Simulation summary

crystal, space group, method, density [g/cc], ⟨d_NN⟩ [angstrom], a-axis length [angstrom], c-axis length [angstrom], mean bond length between the Hf site and its 10 nearest neighbours [angstrom]
ZrHf2Al4, I4/mmm, r2SCAN, 6.982, 2.742, 6.806, 5.711, 2.851